Computed values

compound & symmetry & theory & result \\
\hline
Ni9GaB8 & Cmcm & r2SCAN & average Bader volume per Ni atom 9.6 Å3; average Bader volume per Ga atom 12.0 Å3; average Bader volume per B atom 6.8 Å3 \\
Fe$_{2}$BaSe$_{3}$ & Pmc2$_{1}$ & r2SCAN+rVV10 & average Bader volume per Ba atom 28.2 Å3; average Bader volume per Fe atom 12.6 Å3; average Bader volume per Se atom 31.7 Å3 \\
Ba$_{3}$Ge$_{2}$Te$_{6}$ & I4/mmm & r2SCAN+rVV10 & average Bader volume per Ba atom 30.2 Å3; average Bader volume per Ge atom 20.0 Å3; average Bader volume per Te atom 45.8 Å3 \\
SrB$_{2}$Se$_{6}$ & Cmce & r2SCAN+rVV10 & average Bader volume per Sr atom 20.9 Å3; average Bader volume per B atom 6.4 Å3; average Bader volume per Se atom 31.0 Å3 \\
Ir$_{2}$TiHfSb$_{2}$ & Pm & r2SCAN & average Bader volume per Hf atom 14.0 Å3; average Bader volume per Ti atom 10.9 Å3; average Bader volume per Ir atom 24.8 Å3; average Bader volume per Sb atom 22.9 Å3 \\
Ca2Rh3PdSn4 & P-4m2 & r2SCAN & average Bader volume per Ca atom 14.8 Å3; average Bader volume per Rh atom 24.5 Å3; average Bader volume per Pd atom 22.4 Å3; average Bader volume per Sn atom 22.6 Å3 \\
PdFe$_{2}$Hf$_{3}$ & P4/mmm & r2SCAN & average Bader volume per Hf atom 14.3 Å3; average Bader volume per Fe atom 17.5 Å3; average Bader volume per Pd atom 21.3 Å3 \\
Ca2YSe3 & P-3m1 & r2SCAN+rVV10 & average Bader volume per Ca atom 13.6 Å3; average Bader volume per Y atom 16.2 Å3; average Bader volume per Se atom 35.1 Å3 \\
IrNbSi & Pnma & r2SCAN & average Bader volume per Nb atom 13.4 Å3; average Bader volume per Ir atom 20.0 Å3; average Bader volume per Si atom 11.0 Å3 \\
Ga$_{2}$CuHf & P4/mmm & r2SCAN & average Bader volume per Hf atom 14.1 Å3; average Bader volume per Cu atom 14.9 Å3; average Bader volume per Ga atom 16.8 Å3 \\
VRh3 & Pmmn & r2SCAN & average Bader volume per V atom 9.1 Å3; average Bader volume per Rh atom 14.9 Å3 \\
Ba3Au3O & C2/m & r2SCAN & average Bader volume per Ba atom 28.3 Å3; average Bader volume per Au atom 37.2 Å3; average Bader volume per O atom 16.8 Å3 \\
Y3NiAlS7 & P63 & r2SCAN & average Bader volume per Y atom 14.5 Å3; average Bader volume per Ni atom 10.4 Å3; average Bader volume per Al atom 4.9 Å3; average Bader volume per S atom 26.5 Å3 \\
LiNa$_{5}$Cl$_{6}$ & C2/m & r2SCAN & average Bader volume per Na atom 9.0 Å3; average Bader volume per Li atom 4.0 Å3; average Bader volume per Cl atom 34.2 Å3 \\
V3As2 & P4/m & r2SCAN & average Bader volume per V atom 11.2 Å3; average Bader volume per As atom 20.9 Å3 \\
C$_{14}$H$_{10}$N$_{2}$O$_{6}$V & P$\bar{1}$ & r2SCAN+rVV10 & average Bader volume per N atom 12.7 Å3; average Bader volume per H atom 5.4 Å3; average Bader volume per V atom 7.6 Å3; average Bader volume per C atom 9.6 Å3; average Bader volume per O atom 16.8 Å3 \\
alpha′-calcium borohydride & - & r2SCAN & average Bader volume per Ca atom 13.6 Å3; average Bader volume per B atom 4.1 Å3; average Bader volume per H atom 10.0 Å3 \\
Nb$_{3}$SeIBr$_{3}$Cl$_{3}$ & P3m1 & r2SCAN+rVV10 & average Bader volume per Nb atom 13.8 Å3; average Bader volume per Se atom 28.7 Å3; average Bader volume per I atom 37.1 Å3; average Bader volume per Br atom 31.4 Å3; average Bader volume per Cl atom 26.6 Å3 \\
copper diselenide & Pnnm & r2SCAN & average Bader volume per Cu atom 12.1 Å3; average Bader volume per Se atom 23.3 Å3 \\
InBePO$_{4}$ & Pna2$_{1}$ & r2SCAN & average Bader volume per Be atom 1.4 Å3; average Bader volume per In atom 26.2 Å3; average Bader volume per P atom 2.7 Å3; average Bader volume per O atom 14.8 Å3 \\
GeOsS & Pmn21 & r2SCAN & average Bader volume per Ge atom 14.4 Å3; average Bader volume per Os atom 16.8 Å3; average Bader volume per S atom 16.9 Å3 \\
CaAgSn2 & P4/mmm & r2SCAN & average Bader volume per Ca atom 13.7 Å3; average Bader volume per Ag atom 23.9 Å3; average Bader volume per Sn atom 29.4 Å3 \\
GaMg$_{14}$Ca & Amm2 & r2SCAN & average Bader volume per Ca atom 15.5 Å3; average Bader volume per Mg atom 21.6 Å3; average Bader volume per Ga atom 44.0 Å3 \\
ZnH$_{2}$F$_{14}$As$_{2}$ & P$\bar{1}$ & r2SCAN+rVV10 & average Bader volume per Zn atom 8.6 Å3; average Bader volume per As atom 5.1 Å3; average Bader volume per H atom 0.9 Å3; average Bader volume per F atom 14.1 Å3 \\